{"formula": "ScCoNiGe2", "sg": "I-4m2", "case": "(100) surface, 5.7 Å film", "xc": "r²SCAN", "remark": "doubtful", "E_vac − E_F [eV]": 4.13}
{"formula": "PdAg4Sn", "sg": "C2/m", "case": "(010) surface, 4.3 Å film", "xc": "HSE", "E_vac − E_F [eV]": 4.21}
{"formula": "Ni5Al (10-10)", "sg": "P-62m, No. 189", "case": "7.4 Å thin film", "xc": "r²SCAN", "E_vac − E_F [eV]": 4.32}
{"formula": "TaSn2", "sg": "I4/mcm", "case": "(101) surface, 4.3 Å film", "xc": "GGA-PBEsol", "remark": "doubtful: the cells may differ in a second way, such as a distortion that only some of them made, so their differences needn't come from the stated change", "E_vac − E_F [eV]": 4.39}
{"formula": "MoIr3Al2", "sg": "P4/mmm", "case": "(110) surface, 10.2 Å film", "xc": "r²SCAN", "E_vac − E_F [eV]": 4.86}
{"formula": "TiNbMo4 (010)", "sg": "Cmmm, No. 65", "case": "14.3 Å thin film", "xc": "HSE", "E_vac − E_F [eV]": 3.90}
{"formula": "Fe3Pt", "case": "(100) film, about 7 Å thick", "xc": "GGA-PBEsol", "E_vac − E_F [eV]": 4.73}
{"formula": "ScHfTe4", "sg": "P2/m, No. 10", "case": "two-dimensional crystal, layer count 2", "xc": "HSE12", "E_vac − E_F [eV]": 5.88}
{"formula": "Hf6NiSe2", "sg": "P-62m", "case": "(10-10) surface, 19.0 Å film", "xc": "r2SCAN-L", "E_vac − E_F [eV]": 3.75}
{"formula": "Ti4AuGaC2 (11-20)", "sg": "P-6m2, No. 187", "case": "6.1 Å thin film", "xc": "r²SCAN", "E_vac − E_F [eV]": 3.37}
{"formula": "Zr2Sn", "case": "(100) film, about 8 Å thick, with Pb for the outermost Sn", "xc": "SCAN+rVV10", "E_vac − E_F [eV]": 3.97}
{"formula": "Rh2Au3Zn4", "sg": "P-3m1", "case": "(10-10) surface, 14.8 Å film", "xc": "vdW-DF3-opt1", "E_vac − E_F [eV]": 4.88}
{"formula": "Ta3WMo8", "sg": "Immm", "case": "(001) surface, 4.8 Å film", "xc": "BLYP", "E_vac − E_F [eV]": 3.23}
{"formula": "Ti4Pd4Zn", "sg": "I4/mmm", "case": "(001) surface, 7.6 Å film", "xc": "r2SCAN+SOC", "E_vac − E_F [eV]": 4.08}
{"formula": "Y2RhZn6 (11-20)", "sg": "P-3m1, No. 164", "case": "11.1 Å thin film", "xc": "GGA-PBEsol", "E_vac − E_F [eV]": 4.12}
{"formula": "CoAg2Al2 (11-20)", "sg": "R3m, No. 160", "case": "4.2 Å thin film", "xc": "HSE", "E_vac − E_F [eV]": 4.38}
{"formula": "Ba2Sr4Bi3O2 (100)", "sg": "I4/mmm, No. 139", "case": "7.6 Å thin film", "xc": "WC", "E_vac − E_F [eV]": 2.22}
{"formula": "TaWAu (100)", "sg": "P4/nmm, No. 129", "case": "6.6 Å thin film", "xc": "GGA-PBEsol", "E_vac − E_F [eV]": 4.32}
{"formula": "PtNi2Cu5 (100)", "sg": "I4/mmm, No. 139", "case": "7.2 Å thin film", "xc": "r²SCAN", "E_vac − E_F [eV]": 4.85}
{"formula": "TiW3 (110)", "sg": "Fm-3m, No. 225", "case": "11.1 Å thin film", "xc": "r2SCAN+SOC", "E_vac − E_F [eV]": 4.79}
{"formula": "Mn3Ga2Al2", "case": "(100) film, about 8 Å thick (on the ordered crystal's own axes), with Tl for the outermost Al", "xc": "HSE", "remark": "doubtful", "E_vac − E_F [eV]": 4.29}
{"formula": "Sc2TeSe (10-10)", "sg": "R-3m, No. 166", "case": "11.4 Å thin film", "xc": "HSE", "E_vac − E_F [eV]": 3.73}
{"formula": "TiPt", "sg": "P4/mmm", "case": "(110) surface, 17.7 Å film", "xc": "HSE", "E_vac − E_F [eV]": 4.31}
{"formula": "Cu2HfP2 (10-11)", "sg": "P-3m1, No. 164", "case": "8.6 Å thin film", "xc": "r2SCAN+SOC", "E_vac − E_F [eV]": 5.34}